At the HSE level, near-interface Si_Zn plus H in an a-Al2O3/a-InGaZn4O7 stack (2.6 Å from interface 1 on the amorphous InGaZn4O7 side) (remark: one site in one model; a metastable level; the glass itself may hold the carrier; this method missed its lab check) shows a transition level above valence band of amorphous InGaZn4O7 (+2/+1) of 1.90 eV.
At the HISS level, N-decorated O vacancy near the interface of amorphous HfO2 on amorphous InGaZn4O7 (2.7 Å from interface 1 on the amorphous InGaZn4O7 side) (remark: one site in one model; a metastable level in HSE06; the same calculation in HSE06 missed its lab check) shows a transition level above valence band of amorphous InGaZn4O7 (+1/0) of 1.81 eV.